Simulation summary

* α-quartz SiO2 [P3221], Ga on Si's site next to interstitial H, net spin 1 μB at charge +1 and 0 μB at charge 0: HISS (remark: such values missed their lab check) effective vibrational energy ħΩ of the charge +1 state along the +1/0 configuration coordinate 38 meV, Franck–Condon relaxation energy in charge state 0 after a vertical transition from charge state +1 1.73 eV, Huang–Rhys factor for lattice relaxation after the charge-state change +1 → 0, evaluated in charge state 0 31, effective vibrational energy ħΩ of the charge 0 state along the +1/0 configuration coordinate 49 meV, emission linewidth at 0 K for electron capture by the +1 charge state 0.75 eV
* lone Ru adatom on 1.5% biaxially compressed Cu(111): transition-state theory on PBEsol with r2SCAN+rVV10's prefactor (remark: not checked against measurements; only a scale, as the barrier is under 3 kT) hop frequency per pathway in the easiest direction at 25 °C 1e+12 s⁻¹, hop frequency per pathway in the easiest direction at 100 °C 1.1e+12 s⁻¹, hop frequency per pathway in the easiest direction at 250 °C 1.3e+12 s⁻¹, hop frequency per pathway in the easiest direction at 400 °C 1.4e+12 s⁻¹
* the gas-phase reaction SiCl3(CH2CH2CH3) + SiH3NHSiH3 → SiCl2(N(SiH3)2)(CH2CH2CH3) + HCl, second reactant: a molecular model of an imide bridge; surface modeled: silicon nitride: r2SCAN-D4//ωB97X-D3(BJ) (remark: not checked against measurements) enthalpy change from reactants to products at 298 K 18.6 kJ/mol
* pair of neutral Sc and Se atoms in vacuum, most stable electronic state found, E = 0 for the dissociated atoms: scalar-relativistic CCSD(T) (remark: not checked against measurements; less sure, as one determinant describes the pair poorly) pair potential V(r) at r = 1.2 Å 50.15 eV
* AlH(CH3)* → AlH* + CH3* on Al-terminated Al3Ti(110): optB88-vdW//rev-vdW-DF2 (remark: this method puts whole depositions too far uphill) ΔrE for separately adsorbed species 0.52 eV
* an isolated pair of neutral Tc and Bi atoms, lowest electronic state found, relative to the separate atoms: scalar-relativistic MP2 (remark: not checked against measurements; lacks spin-orbit coupling, which matters here) pair potential V(r) at r = 2.2 Å -1.340 eV, pair potential V(r) at r = 2.4 Å -1.630 eV
* pair of neutral Cu and Rh atoms in vacuum, lowest electronic state located, positive if the negative end points away from Rh: scalar-relativistic r2SCAN net electric dipole at a pair distance of 2.2 Å 0.64 D
* Al3Cu2 [No. 164], Al_i center: PBEsol + defect scattering theory (remark: not checked against measurements) Tr(Δρ0)/(3c) (c → 0) 7.87 μΩ cm per at.%
* pair of neutral Al and Ti atoms in vacuum, spin-polarized (unrestricted), lowest state found: scalar-relativistic r2SCAN net number of unpaired electrons at 0.45 Å 1, net number of unpaired electrons at 0.5 Å 1, net number of unpaired electrons at 0.6 Å 1, net number of unpaired electrons at 0.7 Å 1, net number of unpaired electrons at 0.8 Å 3, net number of unpaired electrons at 0.9 Å 5
* a-InGaZnO4 cooled at a rate of 3 × 10¹² K/s, O atom (bonded to 2 In and 1 Ga at 1.81 to 2.15 Å), sample 2, generated by quenching, no defect introduced: LAK on r2SCAN geometries (remark: such values missed their lab check; a learned potential made the glass) ¹⁷O quadrupole coupling C_Q (eQV_zz/h) 5.39 MHz
* rock salt AlN with Zn on 33.3% of the cation sites and Ta on 16.7% of the cation sites, stress-free, one quasi-random Al24Zn16Ta8N48 cell: PBEsol (remark: the same calculation in r2SCAN+rVV10 missed its lab check) energy relative to the wurtzite phase 212.4 meV per formula unit
* substrate-free ZrO2 film 6 cation layers thick, cut parallel to the (001) plane of the monoclinic P21/c crystal, unpassivated: HSE06 on r2SCAN+rVV10 geometries (remark: not checked against measurements) surface formation energy (mean of both faces) 1.48 J/m², E − E(bulk monoclinic P21/c) 412.2 meV per cation, abs(E_vac(top face) − E_vac(bottom face)) 0.00 eV
* monoclinic HfO2, C_i center, net magnetization 1 μB (q = +1), 0 μB (q = 0): HSE06 (remark: the host also self-traps holes; from an extrapolated curve; such barriers missed their lab check, and real ones can be far lower) ΔEb for hole capture, q = 0 (classical, from potential energy curves along the configuration coordinate) 1.25 eV
* TiN(001)/a-HfO2/TiN(001) (+5.2 O/nm²), Hf atom (bonded to 5 O at 1.88 to 2.15 Å; bonded to the added O; 3.4 Å into the amorphous HfO2 from the electrode's outer plane) at interstitial O (4.3 Å into the amorphous HfO2 from the electrode's outer plane) in a stack: r2SCAN ΔSCF (remark: atoms' shifts narrowly missed their lab check; one small model of the interface; the stack has a lower, rebuilt form; includes a wider rearrangement of the stack; atoms move off their sites; the shift's zero is unsure by a few tenths of an eV; the frozen core made Hf's shifts 21% too large in test molecules) Hf 4f CLS vs. the mean BE 3–5.5 Å from the metal in defect-free a-HfO2 -0.63 eV
* Ir(111) with adsorbed CH3CH2CHCH2: detailed balance with unit sticking on optB88-vdW//rev-vdW-DF2 (remark: the same calculation in rev-vdW-DF2 missed its lab check on binding energies) log10(k_des/s⁻¹) at 200 °C 3.4, log10(k_des/s⁻¹) at 300 °C 5.9, log10(k_des/s⁻¹) at 400 °C 7.6
* NiAl [Pm-3m], step along [001] on the (110) surface, unreconstructed, one layer high, from the vicinal (320) surface with terraces 10.1 Å wide, lowest-energy edge termination in PBEsol at midway chemical potentials, whose least coordinated atom is Al with 8 neighbours, with 0.5 more Al atoms per period than the crystal and its terraces would have, for the Ni atom with 13 neighbours within 2.98 Å: PBEsol displacement u⊥ from the bulk lattice site (normal to the vicinal plane, positive outwards) 0.08 angstrom, average relative bond-length change Δd/d_bulk 0.7 %, εd − EF (occupied states only) -2.32 eV